{"formula": "CaAgSb", "sg": "P63mc, #186", "xc": "SevenNet-0+D3(BJ) (machine-learned potential)", "C44 [GPa]": 25.99, "polycrystalline Poisson's ratio ν (Hill average)": 0.340, "longitudinal sound speed in the polycrystalline material [km/s]": 3.587, "transverse acoustic velocity v_T in polycrystalline form [km/s]": 1.767, "elastic Debye temperature θ_D [K]": 204.8}
{"formula": "V3Rh2Pt", "sg": "P4/mmm, #123", "xc": "SevenNet-0 (machine-learned potential)", "C44 [GPa]": 75.38, "polycrystalline Poisson's ratio ν (Hill average)": 0.408, "longitudinal sound speed in the polycrystalline material [km/s]": 5.250, "transverse acoustic velocity v_T in polycrystalline form [km/s]": 2.073, "elastic Debye temperature θ_D [K]": 290.6}
{"formula": "NbTi3Ge2", "sg": "I4mm, #107", "xc": "PET-OMAD-S (machine-learned potential)", "C44 [GPa]": 63.42, "polycrystalline Poisson's ratio ν (Hill average)": 0.326, "longitudinal sound speed in the polycrystalline material [km/s]": 5.618, "transverse acoustic velocity v_T in polycrystalline form [km/s]": 2.857, "elastic Debye temperature θ_D [K]": 379.2}
{"formula": "AgPt", "sg": "P4/nmm, #129", "xc": "PET-OMAD-S (machine-learned potential)", "C44 [GPa]": 59.82, "polycrystalline Poisson's ratio ν (Hill average)": 0.344, "longitudinal sound speed in the polycrystalline material [km/s]": 3.932, "transverse acoustic velocity v_T in polycrystalline form [km/s]": 1.916, "elastic Debye temperature θ_D [K]": 256.0}